Simulation summary

## Sc2InYN4 in P2/m
SCAN results
remark: doubtful: it includes the strain energy of another functional's geometry
energy of formation: -1.55 eV/atom

## KLaZr2O6 in Imm2
DFT-HSE06 results
energy of formation: -3.36 eV/atom